First-principles data

ωB97M-V//PBE0-D3(BJ) predicts that gaseous CoCp2 (remark: a ground state's spin is unsure) has an energy of the quartet relative to the doublet of 11.2 kJ/mol.
ωB97M-V//PBE0-D3(BJ) predicts that gaseous Co(MeCp)2 (remark: a ground state's spin is unsure) has an energy of the quartet relative to the doublet of 18.7 kJ/mol.
r²SCAN-D4//PBE0-D3(BJ) predicts that gaseous Co(dmp)2 (dmp: 3-dimethylaminopropyl) (remark: a ground state's spin is unsure) has an energy of the quartet relative to the doublet of 24.9 kJ/mol.
ωB97M(2)//PBE0-D3(BJ) predicts that gaseous Co(iPrCp)2 (remark: a ground state's spin is unsure) has an energy of the quartet relative to the doublet of 144.7 kJ/mol.
r²SCAN-D4//ωB97X-D3(BJ) gives gaseous Ir((CH3)3CNH)F5 (remark: spin-contaminated; strong spin-orbit coupling is left out) an energy of the quartet relative to the doublet of 2.1 kJ/mol.
r²SCAN-D4//PBE0-D3(BJ) gives gaseous Co(dmae)2 (dmae: 2-dimethylaminoethoxo) an energy of the quartet relative to the doublet of 45.7 kJ/mol.
ωB97M(2)//PBE0-D3(BJ) predicts that gaseous Co(EtCp)2 (remark: a ground state's spin is unsure) has an energy of the quartet relative to the doublet of 144.6 kJ/mol.
ωB97M(2)//PBE0-D3(BJ) gives gaseous ZrEt (remark: a ground state's spin is unsure) an energy of the quartet relative to the doublet of 12.0 kJ/mol.
ωB97M(2)//PBE0-D3(BJ) gives gaseous Ta(OH)2 (remark: a ground state's spin is unsure) an energy of the quartet relative to the doublet of 4.7 kJ/mol.
r²SCAN-D4//ωB97X-D3(BJ) predicts that gaseous CoHCl3 (remark: spin-contaminated; a species has a lower, rearranged form) has an energy of the quartet relative to the doublet of 75.2 kJ/mol.
PBE0-D3(BJ) gives gaseous Mn(CO)4 (remark: a ground state's spin is unsure) an energy of the quartet relative to the doublet of 27.7 kJ/mol.
r²SCAN-D4//PBE0-D3(BJ) gives gaseous Ru(mmp)3 (mmp: 1-methoxy-2-methyl-2-propoxo) an energy of the quartet relative to the doublet of 30.1 kJ/mol.